Calculated properties

At the PBEsol, quasi-harmonic to first order level, Sc3BiAs (Pnma) shows a mean linear thermal expansion at 300 K by PBEsol of 11.2 10⁻⁶/K, a mean linear thermal expansion from 300 to 1000 K by PBEsol of 11.8 10⁻⁶/K, a mean Grüneisen parameter at 300 K by PBEsol of 1.46 and a thermal pressure coefficient at 300 K by PBEsol of 2.63 MPa/K.
At the PBEsol, quasi-harmonic to first order level, Ti6O11 (C2/m) shows a mean linear thermal expansion at 300 K by PBEsol of 8.3 10⁻⁶/K, a mean linear thermal expansion from 300 to 1000 K by PBEsol of 10.0 10⁻⁶/K, a mean Grüneisen parameter at 300 K by PBEsol of 1.43 and a thermal pressure coefficient at 300 K by PBEsol of 4.12 MPa/K.